- Cs3InO3 (cesium indium oxide) (space group C2/m, #12): an optimally tuned hybrid (PBE-based) tuned short-range Hartree–Fock exchange fraction 22.0 %, spread Ω of the Wannier function used in the optimal tuning 1.72 Å²
- monoclinic As2Se3: an optimally tuned hybrid (PBE-based) tuned short-range Hartree–Fock exchange fraction 25.2 %, spread Ω of the Wannier function used in the optimal tuning 2.94 Å²
- clinopyroxene CaZnGe2O6 (space group C2/c, #15): an optimally tuned hybrid (PBE-based) tuned short-range Hartree–Fock exchange fraction 29.5 %, spread Ω of the Wannier function used in the optimal tuning 1.02 Å²
- ordered Mg0.25Cd0.75S (space group P-43m, #215): an optimally tuned hybrid (PBE-based) tuned short-range Hartree–Fock exchange fraction 32.1 %, spread Ω of the Wannier function used in the optimal tuning 2.62 Å²
- Cs2CaF4 (cesium calcium fluoride) (space group I4/mmm, #139): an optimally tuned hybrid (PBE-based) tuned short-range Hartree–Fock exchange fraction 42.7 %, spread Ω of the Wannier function used in the optimal tuning 1.33 Å²
- CuTe2I (space group P21/c, #14): an optimally tuned hybrid (PBE-based) tuned short-range Hartree–Fock exchange fraction 26.5 %, spread Ω of the Wannier function used in the optimal tuning 0.61 Å²
- Ag2HgGeTeS3 (space group Cm, #8): an optimally tuned hybrid (PBE-based) tuned short-range Hartree–Fock exchange fraction 28.6 %, spread Ω of the Wannier function used in the optimal tuning 2.98 Å²
- chalcopyrite AgAlTe2: an optimally tuned hybrid (PBE-based) tuned short-range Hartree–Fock exchange fraction 34.8 %, spread Ω of the Wannier function used in the optimal tuning 3.07 Å²